DFT results

Formula & System & Theory & Si-Si distance at the transition state (a bond that the reaction breaks, shorter of two) [Å] & Si-Si distance at the transition state (a bond that the reaction breaks, longer of two) [Å] & ν$_{imag}$(TS) (lower bound) [cm-1] \\
\hline
Si(110), with one H on each top Si atom & etch step (*Si)(*SiH)SiI2 → the surface without it + SiI2(g) (SiI2 leaving; once the site has reacted with 1 HI), 1.25 nm² cell & r²SCAN+rVV10 & 2.54 & 4.06 & 240 \\